When SrPtCuGa2 [P4/nmm] (+1.5% biaxial strain in the (001) plane) is calculated with AM05 (remark: doubtful), the density of states within about 0.2 eV of the Fermi energy is 0.490 states/eV per atom.
When MoTiV2 [Immm] is calculated with PBEsol, the K0 is 186 GPa.